{"compound": "Ag2CdO4", "space_group": "I41/a", "method": "r²SCAN", "K_0 [GPa]": 123}
{"compound": "FrAs4O6Br", "space_group": "P6/mmm", "method": "r2SCAN+rVV10", "ab-plane effective electron mass [m0]": 0.32, "electron effective mass m_e* along the c direction [m0]": 0.97}
{"compound": "CsCdAsBr6", "space_group": "P312", "method": "r2SCAN+rVV10", "modulus of the bromine nuclear quadrupole coupling e²Qq/h [MHz]": 184, "position of the highest-frequency peak in the bromine NQR spectrum [MHz]": 105}
{"compound": "PbGa2S4", "space_group": "Fddd", "measured": "density = 4.915 g/cm³ (orthorhombic, calculated from X-ray cell)", "method": "r²SCAN", "E_hull [meV per atom]": 0.0, "E_coh [eV/atom]": 3.72, "crystal density [g/cm3]": 4.81, "spin-orbit-corrected formation energy per atom [eV/atom]": -0.776}